When bilayer AlS is calculated with r²SCAN+rVV10, the interlayer normal stiffness is 45.3 GPa/nm, the in-plane interlayer spring constant per unit area (k∥) is 11.2 GPa/nm and the van der Waals gap (nucleus to nucleus) is 3.28 Å.
When bilayer MgAl2S4 is calculated with r²SCAN+rVV10, the interlayer normal stiffness is 43.3 GPa/nm, the in-plane interlayer spring constant per unit area (k∥) is 12.0 GPa/nm and the van der Waals gap (nucleus to nucleus) is 3.25 Å.
When the Nb2PdSe6 homobilayer is calculated with r²SCAN+rVV10, the interlayer normal stiffness is 62.7 GPa/nm, the in-plane interlayer spring constant per unit area (k∥) is 22.1 GPa/nm and the van der Waals gap (nucleus to nucleus) is 2.36 Å.
We ran r²SCAN+rVV10 on bilayer Li2WSe4 and found that its interlayer normal stiffness is 30.2 GPa/nm, its in-plane interlayer spring constant per unit area (k∥) is 20.2 GPa/nm and its van der Waals gap (nucleus to nucleus) is 2.35 Å.
We ran r²SCAN+rVV10 on the BiOCl homobilayer (remark: this method failed a lab check: normal stiffness) and found that its interlayer normal stiffness is 73.2 GPa/nm.
When the MgPSe3 homobilayer is calculated with r²SCAN+rVV10, the interlayer normal stiffness is 43.1 GPa/nm, the in-plane interlayer spring constant per unit area (k∥) is 13.2 GPa/nm and the van der Waals gap (nucleus to nucleus) is 3.34 Å.
When the Mg(OH)2 homobilayer is calculated with r²SCAN+rVV10 (remark: this method failed a lab check: normal stiffness), the interlayer normal stiffness is 172 GPa/nm.
When bilayer InSb2S4Cl is calculated with r²SCAN+rVV10 (remark: this method failed a lab check: normal stiffness), the interlayer normal stiffness is 87.8 GPa/nm.
We ran r²SCAN+rVV10 on the InOCl homobilayer (remark: this method failed a lab check: normal stiffness) and found that its interlayer normal stiffness is 33.7 GPa/nm.
When bilayer CrPSe3 is calculated with r²SCAN+rVV10, the interlayer normal stiffness is 61.9 GPa/nm, the in-plane interlayer spring constant per unit area (k∥) is 6.11 GPa/nm and the van der Waals gap (nucleus to nucleus) is 3.17 Å.
When bilayer TaTe4Br is calculated with r²SCAN+rVV10, the interlayer normal stiffness is 47.3 GPa/nm, the in-plane interlayer spring constant per unit area (k∥) is 12.0 GPa/nm and the van der Waals gap (nucleus to nucleus) is 2.15 Å.
We ran r²SCAN+rVV10 on bilayer ZnPSe3 and found that its interlayer normal stiffness is 47.5 GPa/nm, its in-plane interlayer spring constant per unit area (k∥) is 9.27 GPa/nm and its van der Waals gap (nucleus to nucleus) is 2.62 Å.
When bilayer SnP2S6 is calculated with r²SCAN+rVV10, the interlayer normal stiffness is 49.6 GPa/nm, the in-plane interlayer spring constant per unit area (k∥) is 12.5 GPa/nm and the van der Waals gap (nucleus to nucleus) is 3.21 Å.
When the ZrSe3 homobilayer is calculated with r²SCAN+rVV10, the interlayer normal stiffness is 57.4 GPa/nm, the in-plane interlayer spring constant per unit area (k∥) is 15.3 GPa/nm and the van der Waals gap (nucleus to nucleus) is 3.16 Å.
When bilayer VIrTe4 is calculated with r²SCAN+rVV10, the interlayer normal stiffness is 72.5 GPa/nm, the in-plane interlayer spring constant per unit area (k∥) is 23.6 GPa/nm and the van der Waals gap (nucleus to nucleus) is 2.70 Å.
When 2L-HfNBr (SG 59) is calculated with r²SCAN+rVV10 (remark: this method failed a lab check: normal stiffness), the interlayer normal stiffness is 37.3 GPa/nm.
When the ScPS4 homobilayer is calculated with r²SCAN+rVV10, the interlayer normal stiffness is 42.0 GPa/nm, the in-plane interlayer spring constant per unit area (k∥) is 13.4 GPa/nm and the van der Waals gap (nucleus to nucleus) is 1.79 Å.
We ran r²SCAN+rVV10 on 2L-In2Te5 (SG 15) and found that its interlayer normal stiffness is 39.2 GPa/nm, its in-plane interlayer spring constant per unit area (k∥) is 11.1 GPa/nm and its van der Waals gap (nucleus to nucleus) is 2.65 Å.
We ran r²SCAN+rVV10 on the FeTe homobilayer and found that its interlayer normal stiffness is 39.7 GPa/nm, its in-plane interlayer spring constant per unit area (k∥) is 27.6 GPa/nm and its van der Waals gap (nucleus to nucleus) is 3.18 Å.
We ran r²SCAN+rVV10 on the AcTe2Se homobilayer and found that its interlayer normal stiffness is 50.3 GPa/nm, its in-plane interlayer spring constant per unit area (k∥) is 12.8 GPa/nm and its van der Waals gap (nucleus to nucleus) is 3.77 Å.
When 2L-GaSe (SG 194) is calculated with r²SCAN+rVV10, the interlayer normal stiffness is 43.1 GPa/nm, the in-plane interlayer spring constant per unit area (k∥) is 11.3 GPa/nm and the van der Waals gap (nucleus to nucleus) is 3.32 Å.
We ran r²SCAN+rVV10 on bilayer NbS2 and found that its interlayer normal stiffness is 76.7 GPa/nm, its in-plane interlayer spring constant per unit area (k∥) is 24.5 GPa/nm and its van der Waals gap (nucleus to nucleus) is 2.92 Å.
When the Ta2AgS4 homobilayer is calculated with r²SCAN+rVV10, the interlayer normal stiffness is 76.9 GPa/nm, the in-plane interlayer spring constant per unit area (k∥) is 11.8 GPa/nm and the van der Waals gap (nucleus to nucleus) is 3.04 Å.